Calculations on ordered Mo1.5W1.5Pt in R32, rhombohedral with EAM (force field) yield a mean atomic volume of 16 Å³ per atom.